With r2SCAN+SOC, we obtain for Zr2WSi2 (P4/mbm) a near-Fermi-level density of states (DOS, window half-width ≈ 0.4 eV) of 0.327 states/eV per atom.

Calculations on Pt5PbSi (P4/mmm) with DFT (PBEsol) yield a near-Fermi-level density of states (DOS, window half-width ≈ 0.4 eV) of 0.225 states/eV per atom.

Calculations on a neutral palladium monovacancy in SrScPd2Al (I-4m2) (25-atom cell) with HISS yield a near-Fermi-level density of states (DOS, window half-width ≈ 0.4 eV) of 0.562 states/eV per atom.

Calculations on Ta2Fe3Co (P63/mmc) with DFT (r2SCAN) yield a near-Fermi-level density of states (DOS, window half-width ≈ 0.4 eV) of 1.014 states/eV per atom, an electron spin polarization in an energy window around EF of 4.40 % and a maximum spin magnetic moment on a single atom of 2.484 μ_B.

With DFT (PBEsol), we obtain for a neutral aluminum monovacancy (next to 4 Al, 4 Nb and 4 Ni) in NbMoNi2Al4 (P-4m2) (32-atom cell) a near-Fermi-level density of states (DOS, window half-width ≈ 0.4 eV) of 0.845 states/eV per atom.

With DFT (PBEsol), we obtain for a neutral sulfur monovacancy (4-fold site) in V4PS8 (F-43m) (26-atom cell) a near-Fermi-level density of states (DOS, window half-width ≈ 0.4 eV) of 0.636 states/eV per atom, an electron spin polarization in an energy window around EF of 1.22 %, a net spin magnetisation per cell of 2.669 μ_B and a maximum spin magnetic moment on a single atom of 0.495 μ_B.

With DFT (r2SCAN), we obtain for a neutral hydrogen interstitial in Hf5Al11 (P4mm) (32-atom cell) a near-Fermi-level density of states (DOS, window half-width ≈ 0.4 eV) of 0.324 states/eV per atom.

With optPBE-vdW, we obtain for a neutral yttrium monovacancy in YPd5Ga (P4/mmm) (28-atom cell) a near-Fermi-level density of states (DOS, window half-width ≈ 0.4 eV) of 0.642 states/eV per atom.

With DFT (r2SCAN), we obtain for a hafnium substitutional on molybdenum in A15 trimolybdenum silicide (8.33% Hf) a near-Fermi-level density of states (DOS, window half-width ≈ 0.4 eV) of 0.452 states/eV per atom.

With hybrid DFT (HSE06), we obtain for TaFePd14 (P4/mmm) a near-Fermi-level density of states (DOS, window half-width ≈ 0.4 eV) of 0.540 states/eV per atom, an electron spin polarization in an energy window around EF of -28.73 % and a maximum spin magnetic moment on a single atom of 3.845 μ_B.

Calculations on Y2Pt9Ag (P4/mmm) with HSE12s yield a near-Fermi-level density of states (DOS, window half-width ≈ 0.4 eV) of 0.633 states/eV per atom.

Calculations on a ruthenium substitutional on rhodium in Nb6FeRh (Pm-3) (1 in 4) with mBEEF (remark: doubtful: the average over energy may be far from the value at the Fermi level itself, and can even change the other way) yield a near-Fermi-level density of states (DOS, window half-width ≈ 0.4 eV) of 0.774 states/eV per atom.

Calculations on a neutral Cu vacancy in Ag2CuAl2 (R3m) (35-atom cell) with HLE17 yield a near-Fermi-level density of states (DOS, window half-width ≈ 0.4 eV) of 0.308 states/eV per atom.

Calculations on a neutral oxygen interstitial in aluminum (Al) (27-atom cell) with r2SCAN+rVV10 (remark: doubtful: the k-mesh, or the interpolation on it, may be too coarse) yield a near-Fermi-level density of states (DOS, window half-width ≈ 0.4 eV) of 0.345 states/eV per atom.

With optPBE-vdW, we obtain for a copper substitutional on nickel in antiperovskite Fe3NiN (1 in 8) a near-Fermi-level density of states (DOS, window half-width ≈ 0.4 eV) of 1.171 states/eV per atom, an electron spin polarization in an energy window around EF of -35.93 %, a net spin magnetisation per cell of 50.13 μ_B and a maximum spin magnetic moment on a single atom of 1.886 μ_B.

Calculations on a lead substitutional on bismuth in YZrBi (I4/mmm) (1 in 10) with DFT (LDA) yield a near-Fermi-level density of states (DOS, window half-width ≈ 0.4 eV) of 0.991 states/eV per atom.